{"compound": "Si(001) with 1 Si removed and 1 Hf, 1 N and 1 H atoms added (configuration 144895)", "method": "PBEsol", "energy referenced to the starting point [eV]": -0.31}